Calculated properties

We ran r2SCAN+rVV10 on a (101̄1)-oriented Y₂PTe surface in P6₃/mmc, #194 (terminated by Y over P) and found that its work function Φ is 2.91 eV.

When the point defect V(Si) in AgAlSiSe₄ in I4̄, #82 is calculated with DFT-HSE06 (remark: further charges may be stable), the double donor level (+2/+1) above Ev is 0.76 eV, the double donor level (+2/+1) below Ec is 2.18 eV, the donor level (+1/0) above Ev is 0.78 eV, the donor level (+1/0) below Ec is 2.15 eV, the acceptor level (0/-1) above Ev is 1.48 eV and the acceptor level (0/-1) below Ec is 1.46 eV.

We ran r2SCAN with HSE06 band edges on the point defect V(Ca) in Li₂CaGeO₄ (lithium calcium germanate) in I4̄2m, #121 and found that its ZPL energy for electron capture by the -1 charge state is 4.29 eV, its reorganization energy for electron capture by the q = -1 defect is 1.24 eV, its mean phonon energy ħω for electron capture at q = -1 is 62 meV, its lower-bound Huang-Rhys factor for capture of an electron by the defect with charge -1 is 20.0, its classical CC-diagram barrier to nonradiative electron trapping by a defect of charge -1 is 1.87 eV and its peak photon energy emitted if electron capture by the -1 charge state is radiative is 3.05 eV.

We ran DFT-HSE06 on the point defect Hᵢ in Zn₃O(SO₄)₂ (zinc oxysulphate) in P2₁/m, #11 and found that its transition level (+1/-1) above Ev is 3.99 eV and its transition level (+1/-1) below Ec is 1.63 eV.